non-crystalline Ga-Zn oxide of metal composition Ga:Zn = 2:1, Ga atom (bonded to 4 O at 1.82 to 1.90 Å) (the 4th highest in coupling of 4 such), undefected host, quenched structure no. 7
functional: HSE06 on r2SCAN geometries
remark: such values missed their lab check; a learned potential made the glass; the sign means little, as η is near 1
C_Q(⁷¹Ga): -11.1 MHz

non-crystalline Ga2O3, Ga atom (bonded to 4 O; 2.46 Å from the defect) at an O vacancy holding two H (charge +2; as one H on metal and a hydroxyl; the missing O was bonded to 3 Ga; nearest metals Ga at 1.9 Å, Ga at 2.3 Å, Ga at 2.5 Å, Ga at 2.7 Å and Ga at 2.9 Å)
functional: LAK on r2SCAN geometries
remark: such values missed their lab check; a learned potential made the glass
C_Q(⁷¹Ga): 25.6 MHz

amorphous In-Ga-Zn-O (In:Ga:Zn = 1:2:1), Ga atom (bonded to 5 O; 3.90 Å from the defect) at an O vacancy (charge +2; the missing O was bonded to 1 In and 3 Ga; nearest metals In at 2.0 Å, Ga at 2.3 Å, Ga at 2.3 Å, Ga at 2.6 Å and Ga at 3.4 Å)
functional: LAK on r2SCAN geometries
remark: such values missed their lab check; a learned potential made the glass; includes a lasting rearrangement of the glass
C_Q(⁷¹Ga): 12.4 MHz

non-crystalline Ga-Zn oxide of metal composition Ga:Zn = 5:1, Ga atom (bonded to 4 O at 1.81 to 1.92 Å), undefected host, quenched structure no. 6
functional: r²SCAN
remark: such values missed their lab check; a learned potential made the glass
C_Q(⁷¹Ga): -20.8 MHz
quadrupole asymmetry parameter η: 0.68

amorphous In-Ga-Zn-O (In:Ga:Zn = 1:4:1), Ga atom (bonded to 4 O at 1.83 to 1.94 Å), undefected host, quenched structure no. 8
functional: HSE06 on r2SCAN geometries
remark: such values missed their lab check; a learned potential made the glass
C_Q(⁷¹Ga): 13.4 MHz

amorphous In-Ga-Zn oxide (In:Ga:Zn = 2:3:1), Ga atom (bonded to 4 O; to 5 O without the defect; 2.97 Å from the defect) at an O vacancy (charge 0; the missing O was bonded to 2 Ga and 1 Zn; nearest metals Ga at 1.5 Å, Zn at 1.8 Å, In at 2.5 Å, Ga at 3.0 Å and Zn at 3.2 Å)
functional: r²SCAN
remark: such values missed their lab check; a learned potential made the glass
C_Q(⁷¹Ga): 20.0 MHz
quadrupole asymmetry parameter η: 0.70

non-crystalline In-Ga oxide of metal composition In:Ga = 1:2, Ga atom (bonded to 4 O at 1.79 to 1.89 Å), undefected host, quenched structure no. 8
functional: r²SCAN
remark: such values missed their lab check; a learned potential made the glass
C_Q(⁷¹Ga): -14.2 MHz
quadrupole asymmetry parameter η: 0.19

non-crystalline In-Ga oxide of metal composition In:Ga = 1:5, Ga atom (bonded to 4 O; 3.48 Å from the defect) at an O vacancy (charge +2; the missing O was bonded to 3 Ga; nearest metals Ga at 1.8 Å, Ga at 2.0 Å, Ga at 2.3 Å, Ga at 2.5 Å and Ga at 3.2 Å)
functional: HSE06 on r2SCAN geometries
remark: such values missed their lab check; a learned potential made the glass; includes a lasting rearrangement of the glass
C_Q(⁷¹Ga): 22.3 MHz

non-crystalline Ga-Zn oxide of metal composition Ga:Zn = 1:1, Ga atom (bonded to 4 O; 3.10 Å from the defect) at interstitial H (charge -1; as a hydroxyl; nearest metals Zn at 2.2 Å, Zn at 2.5 Å, Ga at 2.7 Å, Ga at 2.8 Å and Ga at 3.0 Å)
functional: r²SCAN
remark: such values missed their lab check; a learned potential made the glass; metals trap two of the electrons
C_Q(⁷¹Ga): 33.5 MHz
quadrupole asymmetry parameter η: 0.52

amorphous In-Ga-Zn-O (In:Ga:Zn = 1:3:2), Ga atom (bonded to 4 O; 2.78 Å from the defect) at interstitial H (charge +1; as a hydroxyl; nearest metals Zn at 2.3 Å, In at 2.6 Å, Ga at 2.8 Å, Zn at 2.9 Å and Ga at 2.9 Å)
functional: LAK on r2SCAN geometries
remark: such values missed their lab check; a learned potential made the glass; includes a lasting rearrangement of the glass
C_Q(⁷¹Ga): 12.8 MHz

amorphous In-Ga-Zn-O (In:Ga:Zn = 1:3:6), Ga atom (bonded to 4 O; 3.02 Å from the defect) at an O vacancy holding one H (charge -1; as H on metal; the missing O was bonded to 1 Ga and 3 Zn; nearest metals Zn at 1.5 Å, Ga at 1.7 Å, Zn at 2.0 Å, Zn at 2.3 Å and Ga at 3.4 Å)
functional: LAK on r2SCAN geometries
remark: such values missed their lab check; a learned potential made the glass; metals trap two of the electrons, and in HSE06 such forms are almost never as stable as charge +1
C_Q(⁷¹Ga): 13.1 MHz

amorphous In-Ga-Zn-O (In:Ga:Zn = 2:1:3), Ga atom (bonded to 5 O; 2.44 Å from the defect) at an O vacancy (charge +2; the missing O was bonded to 2 Ga and 2 Zn; nearest metals Ga at 1.9 Å, Zn at 2.4 Å, Ga at 2.4 Å, Zn at 2.5 Å and Zn at 3.6 Å)
functional: LAK on r2SCAN geometries
remark: such values missed their lab check; a learned potential made the glass; includes a lasting rearrangement of the glass
C_Q(⁷¹Ga): -20.0 MHz

non-crystalline In-Ga oxide of metal composition In:Ga = 2:1, Ga atom (bonded to 5 O at 1.86 to 2.01 Å), undefected host, quenched structure no. 4
functional: HSE06 on r2SCAN geometries
remark: such values missed their lab check; a learned potential made the glass
C_Q(⁷¹Ga): -16.4 MHz